{"formula": "m-zirconium dioxide", "case": "defect pair of nitrogen on the oxygen site and tantalum on the zirconium site, charge 0, on the O site with 4 Zr at 2.15 to 2.27 Å, atom: Ta with 1 N at 1.98 Å and 6 O at 1.98 to 2.23 Å, part of the defect", "xc": "HSE06 ΔSCF on r2SCAN geometries", "remark": "such values missed their lab check, which had only other elements; the frozen core may make Ta's shifts 10 to 20% too large", "core-level Ta 4f binding-energy shift (relative to Ta on Zr's site at charge +1) [eV]": -0.87}
{"formula": "ordered Hf0.5Zr0.5O2", "sg": "Pc, monoclinic", "case": "defect pair of tantalum on the hafnium site and interstitial oxygen, polar orthorhombic phase, Hf and Zr in alternate (001) planes, charge -1, atom: Ta with 8 O at 1.96 to 2.29 Å, part of the defect", "xc": "r2SCAN ΔSCF", "remark": "such values missed their lab check, which had only other elements; the frozen core may make Ta's shifts 10 to 20% too large", "core-level Ta 4f binding-energy shift (relative to Ta on Hf's site at charge +1) [eV]": -0.51, "initial-state part of the Ta 4f shift (relative to Ta on Hf's site at charge +1) [eV]": -0.44, "final-state (screening) part of the Ta 4f shift (relative to Ta on Hf's site at charge +1) [eV]": -0.07}